## ZnGaAlSe4 [#82]
DFT-LDA results
E_form: -0.71 eV per atom

## SnGe2O6 [#5]
revPBE+D3 results
remark: doubtful: it includes the strain energy of another functional's geometry
E_form: -1.45 eV per atom